Computed values

[r²SCAN+rVV10] Ba2RhCu2 (space group R-3m): reflectance (λ = 450 nm) = 47 %, reflectance (λ = 550 nm) = 41 %, reflectance (λ = 633 nm) = 42 %, reflectance (λ = 650 nm) = 44 %
[r2SCAN meta-GGA] La3Al4Si2 (space group C2/m, monoclinic): reflectance (λ = 450 nm) = 44 %, reflectance (λ = 550 nm) = 46 %, reflectance (λ = 633 nm) = 52 %, reflectance (λ = 650 nm) = 54 %
[r2SCAN meta-GGA] MgHfZrCu (space group P4mm, tetragonal): reflectance (λ = 450 nm) = 60 %, reflectance (λ = 550 nm) = 57 %, reflectance (λ = 633 nm) = 61 %, reflectance (λ = 650 nm) = 61 %
[r2SCAN meta-GGA] MgRuSb (space group Pnma): reflectance (λ = 450 nm) = 50 %, reflectance (λ = 550 nm) = 47 %, reflectance (λ = 633 nm) = 45 %, reflectance (λ = 650 nm) = 45 %